With r²SCAN, we obtain for YBe2B2 (I4/mmm) a net magnetic moment of 0.00 μB/atom.